Simulation summary

## clean GaAs(001)-c(4×4)β, reaction H2(g) → H* + H* (dissociative adsorption) at the two atoms of one dimer (bare As and bare As), the dimer is the middle one of its block, 1.28 nm² cell
r2SCAN+rVV10 results
remark: other bonds change too
length of the new H-As bond in the product (shorter of two): 1.51 Å
length of the new H-As bond in the product (longer of two): 1.56 Å